Calculated properties

Cd3BeS4 in I-42m, substitutional lead on the cadmium site
functional: r2SCAN, against HSE06's band edges
defect's donor level, below the conduction-band bottom: 1.86 eV
defect's deepest level, from the nearer band edge: 0.85 eV

Zn11BeW12O48 in C2
functional: r2SCANh
net moment: 0.00 μB/atom